Simulation summary

Within DFT (LDA), an R-type MoS2 homobilayer switching from AbA BcB to AbA CaC stacking by interlayer sliding (at -4% biaxial strain, sites lettered from the bottom, anions in capitals) (remark: the same calculation in r2SCAN+rVV10 missed its lab check) is found to have a shear soliton width (Frenkel-Kontorova model) of 4.22 nm.
an R-type WSe2 homobilayer switching from AbA BcB to AbA CaC stacking by interlayer sliding (under a vertical pressure of 8 GPa, sites lettered from the bottom, anions in capitals) was studied in optB86b-vdW (remark: the same calculation in r2SCAN+rVV10 missed its lab check; sensitive to the choice of valence shells), where its shear soliton width (Frenkel-Kontorova model) equals 2.06 nm.
a parallel bilayer of H-MoTe2 sliding from AbA BcB to AbA CaC stacking (under a vertical pressure of 0.5 GPa, sites lettered from the bottom, anions in capitals) was studied in DFT (LDA) (remark: the same calculation in r2SCAN+rVV10 missed its lab check), where its shear soliton width (Frenkel-Kontorova model) equals 2.77 nm.
Within DFT (LDA), an R-type WS2 homobilayer switching from AbA BcB to AbA CaC stacking by interlayer sliding (under a vertical pressure of 8 GPa, sites lettered from the bottom, anions in capitals) (remark: the same calculation in r2SCAN+rVV10 missed its lab check) is found to have a shear soliton width (Frenkel-Kontorova model) of 2.02 nm.
Within r2SCAN+rVV10, antiparallel BL PtS2 in the AbC AcB → AbC BaC sliding transition (at -4% biaxial strain, sites lettered from the bottom, anions in capitals) (remark: this method missed its lab check) is found to have a shear soliton width (Frenkel-Kontorova model) of 3.53 nm.